First-principles data

According to WC, HfPdAu6 [C2/m] (C2/m order with 50% unlike pairs) has a near-Fermi-level density of states (DOS, window half-width ≈ 0.4 eV) of 0.420 states/eV per atom.
According to r²SCAN, Cr3Mo3Sn2 [R-3] (on the lattice of V3Mo3Sn2) has a near-Fermi-level density of states (DOS, window half-width ≈ 0.4 eV) of 0.811 states/eV per atom.
According to r²SCAN, TiMoCo6 [P4/mmm] (P4/mmm order with 33% unlike pairs) has a near-Fermi-level density of states (DOS, window half-width ≈ 0.4 eV) of 0.846 states/eV per atom and a total energy with respect to the Fm-3m-ordered phase of -0.082 meV/atom.
According to rev-vdW-DF2, HfZrMoS6 [P-31m] has a near-Fermi-level density of states (DOS, window half-width ≈ 0.4 eV) of 0.414 states/eV per atom and a total energy with respect to the P312-ordered phase of -16.98 meV/atom.
At the LDA+SOC level, Zr4S2Se5Te [P3m1] shows a near-Fermi-level density of states (DOS, window half-width ≈ 0.4 eV) of 0.218 states/eV per atom.
According to r²SCAN, FeAu9Cu2 [P4/mmm] has a near-Fermi-level density of states (DOS, window half-width ≈ 0.4 eV) of 0.395 states/eV per atom, a spin polarisation of the electronic states near the Fermi level of -38.22 % and a highest spin moment of any atom of 3.217 μ_B.
According to GGA-PBEsol, ZrRuFeSn [P-43m] has a near-Fermi-level density of states (DOS, window half-width ≈ 0.4 eV) of 0.353 states/eV per atom, a Hill shear modulus of 104.8 GPa, a VRH-averaged elastic modulus E of 267.6 GPa, a highest zone-center phonon frequency of the computed cell of 257.6 cm⁻¹, a total energy with respect to the F-43m-ordered phase of -7.995 meV/atom and a Poisson's ratio (Voigt–Reuss–Hill average) of 0.277.
According to GGA-PBEsol, CuAu3Ag2In4Sn2 [C2] (remark: doubtful: a label or description may not fit the structure that was computed) has a near-Fermi-level density of states (DOS, window half-width ≈ 0.4 eV) of 0.396 states/eV per atom and a total energy with respect to the Fmm2-ordered phase of 0.710 meV/atom.
According to HSE, Hf5SSe4Te5 [P3m1] (with the lattice vectors of Pt5SSe4Te5) has a near-Fermi-level density of states (DOS, window half-width ≈ 0.4 eV) of 0.159 states/eV per atom.
At the r²SCAN level, ordered In0.75Al0.25Sb [P2/m] shows a near-Fermi-level density of states (DOS, window half-width ≈ 0.4 eV) of 0.532 states/eV per atom.
At the vdW-DF3-opt2 level, Ni2AuCuIn8 [P422] (+2.25% shear, axes [001] and [110]) shows a near-Fermi-level density of states (DOS, window half-width ≈ 0.4 eV) of 0.427 states/eV per atom.
According to GGA-PBEsol, Au8InSn2 [C2/m] (-0.75% (001) biaxial strain) has a near-Fermi-level density of states (DOS, window half-width ≈ 0.4 eV) of 0.335 states/eV per atom, a ΔE vs. the undeformed cell of 0.667 meV/atom and a direction-averaged in-plane stress σip (positive for tension) of -0.272 GPa.
According to LDA, VCrN [P-31m] has a near-Fermi-level density of states (DOS, window half-width ≈ 0.4 eV) of 0.922 states/eV per atom.
At the LDA level, Ni6Pd2Sn3Sb [Pmm2] shows a near-Fermi-level density of states (DOS, window half-width ≈ 0.4 eV) of 0.644 states/eV per atom.
According to BEEF-vdW, TiIrO4 [Cmmm] has a near-Fermi-level density of states (DOS, window half-width ≈ 0.4 eV) of 0.384 states/eV per atom.
At the WC level, Ta4MoRuC2N4 [Cm] shows a near-Fermi-level density of states (DOS, window half-width ≈ 0.4 eV) of 0.427 states/eV per atom.
According to r²SCAN, Co2Pt2Ni3Al7 [P4/mmm] has a near-Fermi-level density of states (DOS, window half-width ≈ 0.4 eV) of 0.433 states/eV per atom, a Hill shear modulus of 72.57 GPa, a VRH-averaged elastic modulus E of 193.2 GPa, a single-crystal elastic constant C11 of 247.5 GPa, a single-crystal elastic constant C12 of 150.2 GPa and a single-crystal elastic constant C13 of 175.3 GPa.
According to rVV10, C6Cl2Sb2S4 [P2_1/c] has a near-Fermi-level density of states (DOS, window half-width ≈ 0.4 eV) of 0.085 states/eV per atom.
According to AM05, Pb3SnCd2Te6 [P3m1] has a near-Fermi-level density of states (DOS, window half-width ≈ 0.4 eV) of 0.120 states/eV per atom.
According to LDA, Hf2NbSnS8 [P2/m] (+2% [001] uniaxial strain, lateral dimensions fixed) has a near-Fermi-level density of states (DOS, window half-width ≈ 0.4 eV) of 0.278 states/eV per atom.
According to GGA-PBEsol, beta-NbPt3 (-3.6% (010) biaxial strain) has a near-Fermi-level density of states (DOS, window half-width ≈ 0.4 eV) of 0.526 states/eV per atom, a ΔE vs. the undeformed cell of 64.98 meV/atom and a direction-averaged in-plane stress σip (positive for tension) of -18.15 GPa.
At the TM level, LaMn2Si2C [P4/mmm] (spins ferromagnetic) shows a near-Fermi-level density of states (DOS, window half-width ≈ 0.4 eV) of 0.607 states/eV per atom, a spin polarisation of the electronic states near the Fermi level of -11.85 % and a highest spin moment of any atom of 0.567 μ_B.
At the GGA-PBEsol level, FePt3Ni2 [P1] (Cm ordered phase) shows a near-Fermi-level density of states (DOS, window half-width ≈ 0.4 eV) of 1.073 states/eV per atom, a spin polarisation of the electronic states near the Fermi level of -37.80 %, a highest spin moment of any atom of 3.022 μ_B and a total energy with respect to the C2/m-ordered phase of -6.596 meV/atom.
According to GGA-PBEsol, VMo2Si3C6 [P3m1] (uniaxial strain ε = +3% along [1-100]) has a near-Fermi-level density of states (DOS, window half-width ≈ 0.4 eV) of 0.306 states/eV per atom, a ΔE vs. the undeformed cell of 8.334 meV/atom and a uniaxial stress σ (positive in tension) of 8.060 GPa.